Computed values

- hexagonal InPd2Mg3La3 [P-62m]: r2SCAN elastic shear modulus 24.1 GPa, Young's modulus E 63.4 GPa, negative ratio of transverse to axial strain 0.32, theoretical density 5.98 g/cm^3, K 56.3 GPa, universal anisotropy index A^U 0.35
- monoclinic Ta2Sm2O7Cl2 [C2/m]: r2SCAN shifted to the HSE06 gap (remark: 4f levels left out) direct absorption onset at α = 1 μm⁻¹ 4.81 eV, calculated absorption onset relative to the band gap 0.15 eV, direct absorption onset at α = 10 μm⁻¹ 5.64 eV, direct-transition absorption coefficient α(589 nm) 0.00 per μm, ideal solar cell efficiency for a 0.5 μm thick absorber with direct absorption only 0.0 %
- triclinic Ni2Co7Fe [P-1]: r2SCAN density of states at the Fermi energy 0.86 per eV per atom
- orthorhombic Ni2La3Ge7 [Cmmm]: r2SCAN plasma energy 3.31 eV, vF,rms 4.94 ×10⁵ m/s, resistivity–mean free path product (ρλ) 24.5 ×10⁻¹⁶ Ω m², lowest plasma frequency ωp 2.23 eV, ħω_p (max) 4.10 eV, resistivity scaling figure of merit ρλ for the best axis 16.3 ×10⁻¹⁶ Ω m²
- cubic Fe4MgY [F-43m]: r2SCAN ε2^inter(0.5 eV) 81, ε2^inter(0.75 eV) 57, ε2^inter(1 eV) 53, ε2^inter(1.25 eV) 32, ε2^inter(1.5 eV) 21, ε2^inter(2 eV) 17
- monoclinic FeMn2I6 [C2/m]: r2SCAN+U+rVV10 volume per atom 33 Å³ per atom
- Hf3Zr2Fe2 [C2/m]: r2SCAN elastic constant C44 44.0 GPa, elastic constant C55 35.5 GPa, elastic constant C66 54.2 GPa, elastic constant C15 -15.2 GPa, elastic constant C25 1.1 GPa, elastic constant C35 3.7 GPa
- monoclinic CrAlLa2O6 [C2/m]: r2SCAN+U magnitude of CQ(Al) 0.317 MHz, highest NQR transition frequency for Al 0.087 MHz, Cr-site Vzz -0.23 ×10²¹ V/m², chromium electric field gradient (EFG) asymmetry parameter 0.40, magnitude of CQ(Cr) 0.839 MHz, highest NQR transition frequency for Cr 0.431 MHz
- monoclinic VB2F8 [C2/c]: r2SCAN+U mean V Bader volume 10.7 Å3, mean B Bader volume 1.0 Å3, mean F Bader volume 15.0 Å3
- tetragonal AlTaY [P4/nmm]: r2SCAN Y 4d partial density of states at the Fermi level per eV per Y atom 0.54, Ta 5d partial density of states at the Fermi level per eV per Ta atom 0.62, Al 3p partial density of states at the Fermi level per eV per Al atom 0.22
- cubic AmNaCs2I6 [Fm-3m]: r2SCAN+rVV10 enthalpy of formation -1.6 eV/atom
- SrMgSb2 [P4/nmm]: r2SCAN+rVV10 Sr-site Vzz 0.31 ×10²¹ V/m², strontium electric field gradient (EFG) asymmetry parameter 0.00, magnitude of CQ(Sr) 2.31 MHz, highest NQR transition frequency for Sr 0.385 MHz, Mg-site Vzz 0.03 ×10²¹ V/m²
- monoclinic K3Cm(AsO4)2 [P2_1/m]: r2SCAN shortest As–O distance 1.67 angstrom, nearest-neighbour distance d(Cm–O) 2.32 angstrom, shortest K–O distance 2.58 angstrom
- Sm2HfS5 [Pnma]: r2SCAN shifted to the HSE06 gap (remark: 4f levels left out) calculated absorption onset relative to the band gap 0.61 eV, direct absorption onset at α = 10 μm⁻¹ 3.22 eV, direct-transition absorption coefficient α(589 nm) 0.17 per μm, ideal solar cell efficiency for a 0.5 μm thick absorber with direct absorption only 11.5 %
- rhombohedral Re2PbO6 [R-3m]: r2SCAN modulus of the Re atomic spin moment with SO coupling 0.34 Bohr magnetons
- hexagonal PdMg3 [P6_3cm]: r2SCAN Re(ε) at 633 nm -14, Im(ε) at 633 nm 12